Simulation summary

NaSiAsS (Amm2) by r2SCAN+rVV10 => theoretical density 3.06 g cm⁻³, energy above the convex hull of competing phases 252 meV/atom, cohesion energy 3.54 eV atom⁻¹, DOS at the Fermi level 0.24 per eV per atom
AlGa$_2$Pt$_2$ (P$\bar{3}$m1) by r2SCAN => net magnetization 0.00 μB per atom